Simulation summary

Calculations on the dissociation of adsorbed CH3OH into adsorbed CH3O and H on the Ir(111) surface precovered with 1.9 MeCp ligands per nm² (supercell area of 1.61 nm²) with rev-vdW-DF2 (remark: this method missed its lab check on clean surfaces' barriers; any barrier to entering the layer is left out) yield a saddle-point energy with respect to the gaseous reactant of 0.07 eV.